Computed values

[DD-PBE0 on HSE06 geometries] Si-I, substitutional Pt (Pt_Si), charge +1, spin 1/2, about C3v symmetry, nucleus: Si with 3 Si at 2.35 to 2.38 Å and 1 Pt at 2.36 Å, 3.93 Å from the atom with the most spin, mean of 3 alike (remark: rough, as it's sensitive to the k-mesh; the isotropic part lacks core polarization): ²⁹Si Fermi contact term = -4.64 MHz, A_dip(²⁹Si) (A∥ = A_iso + 2A_dip) = -3.93 MHz